DFT results

Formula	Space group	Functional	Remark	E_f [eV per atom]
Bi1 Hg1 Sr1	P6_3mc	r2SCAN	doubtful	-0.61
C2 V1 W1	Imm2	PBEsol	-	-0.18
HfSeTe	P-3m1	rev-vdW-DF2	-	-1.08
Al1 Hf3	Pmmn	rMS-RPBEl	doubtful: it includes the strain energy of another functional's geometry	-0.21